Calculations on Tl3PbCd2F9 (space group P-3m1, trigonal) with r2SCAN yield an E_g (r2SCAN, no SOC) of 3.53 eV.
Calculations on CsCaYBr6 (space group P-31c) with r²SCAN+rVV10 yield an atomic volume of 40 Å3/atom.
Calculations on ordered Hf0.5Zr1.5BiAs (space group P3m1, trigonal) with r2SCAN yield a 6p-projected electron count per Bi site in the occupied bands of 3.6, a mean energy of the filled bismuth 6p states measured from the Fermi level of -2.86 eV, a 4s-projected electron count per As site in the occupied bands of 1.5, a mean energy of the filled arsenic 4s states measured from the Fermi level of -12.00 eV, a 4p-projected electron count per As site in the occupied bands of 3.7 and a mean energy of the filled arsenic 4p states measured from the Fermi level of -4.14 eV.
With r²SCAN+rVV10, we obtain for Ba2CaS3 (space group P-3m1) a shortest Ca–S distance of 2.94 angstrom and a shortest Ba–S distance of 3.15 angstrom.